Calculated properties

At the HSE06 level, O on As's site in zinc-blende GaAs [F-43m] (charge 0, spin 1/2, about C3v symmetry, nucleus: As with 4 Ga at 2.45 to 2.46 Å, 6.21 Å from the atom with the most spin, mean of 3 alike) (remark: this charge is never the stable one; the isotropic part lacks core polarization; in a test radical the isotropic part was over 25% off the all-electron value) shows a smallest-magnitude principal value of the ⁷⁵As hyperfine tensor of 46.7 MHz, a ⁷⁵As hyperfine principal component A2 (ordered by magnitude) of 47.8 MHz and an arsenic-75 hyperfine tensor eigenvalue with the largest absolute value of 63.6 MHz.